Formula	Symmetry	System	Functional	Remark	Shortest Ca–C bond length, q = 0 [Å]	Calcium displacement from the lattice site in the 0 charge state [Å]
4H-SiC	P63mc	Ca on C's site, on the 2b site with 4 Si neighbours at a mean 1.88 Å	DFT (r2SCAN)	this charge state isn't settled	2.23	1.49